Simulation summary

[r2SCAN+D4] Bi3SbTe4S2 [Pm, no. 6] (remark: doubtful: it includes the strain energy of another functional's geometry): Bi2Te2S–Sb2Te2S mixing energy (R-3m endmembers as reference) = 1.866 meV per atom